First-principles data

formula  space group  functional  ε1 at 633 nm  ε″(633 nm)
BaAl3Si  I4mm, no. 107  r²SCAN  6.2  27
ThCoSi3  I4mm, no. 107  r²SCAN  7.2  28